DFT results

| formula | symmetry | theory | spin magnetic moment of Zr [μ_B] |
|---|---|---|---|
| C15 Zn$_{2}$Zr | Fd-3m, No. 227 | MS2 | 0.60 |